Simulation summary

r²SCAN+rVV10 predicts that tetrakis(dimethylamido)hafnium adsorbed on a full inhibitor layer of (3-aminopropyl)triethoxysilane (bound by APTES → SiC9H22NO3* + H*; 1.7 per nm²) on a-Si₃N₄ surface bearing 4.3 NH₂ groups and 4.3 NH groups per nm² (slab cell with a surface area of 1.16 nm²) (remark: one patch of a glass that a learned potential made; the reference layer relaxed to a lower form; the slab has a lower form) has a minimum Hf(molecule)–O(inhibitor) distance of 2.46 angstrom, a height of the precursor's Hf relative to the undisturbed layer's topmost non-H atom of -1.0 angstrom and a Bader net charge of the adsorbate of 0.02 e.

r²SCAN+rVV10 predicts that Hf(NO3)4 adsorbed on a full inhibitor layer of acetic acid (bound by AcOH + OH* → C2H3O2* + H2O; 6.7 per nm²) on amorphous HfO₂ surface bearing 6.7 OH groups per nm² (slab cell with a surface area of 1.19 nm²) (remark: one patch of a glass that a learned potential made) has a minimum Hf(molecule)–O(inhibitor) distance of 2.11 angstrom, a height of the precursor's Hf relative to the undisturbed layer's topmost non-H atom of 1.2 angstrom and a Bader net charge of the adsorbate of -0.16 e.